Calculated properties

r2SCAN meta-GGA run on MoN (molybdenum nitride) [Pnma], Cr diffusion by exchange with a vacancy, on the Mo site, paired with a V_Mo, axes b < c < a (remark: this method missed its lab check; the perfect host can distort, which makes this less sure) finished: activation energy of diffusion at a fixed vacancy concentration = 2.33 eV
transition-state theory on rev-vdW-DF2//r2SCAN+rVV10 run on AlN(10-10), with one NH2 on each top Al and one H on each top N, reaction N-AlH2(NMe3)* + NH3 → N-AlH(NH2)(NMe3)* + H2 (co-reactant's ligand exchange; following N-H* + AlH3(NMe3) → N-AlH2(NMe3)* + H2; the grafted Al is bonded to one N and two NH2 of the surface), 0.93 nm² cell (remark: r2SCAN+rVV10 missed its lab check on barriers) finished: log10 surface reaction rate constant (s⁻¹, from the adsorbed state, 300 °C) = 6.6, log10 surface reaction rate constant (s⁻¹, from the adsorbed state, 400 °C) = 7.4